Simulation summary

With PBEsol+DMFT, we obtain for VWS₃Se in P3m1 (at 8 GPa) a largest long-lived d-shell local moment in the paramagnetic state of 0.441 μB, a largest instantaneous d-electron local moment of 1.806 μB and an effective mass enhancement of 1.413.

Calculations on Ta₅Ti₃ in Im3̄m with PET-OMat-S (machine-learned potential) (remark: without LO-TO splitting) yield a maximum zone-center phonon frequency (no LO-TO splitting) of 203 cm-1.

Calculations on CuIn₃ in P6₃/mmc with DFT-r2SCAN yield a formation energy per atom of 0.16 eV/atom.

With DFT-r2SCAN, we obtain for Rb₂SBr₄ in I4/mmm an average electron effective mass of 0.72 mₑ.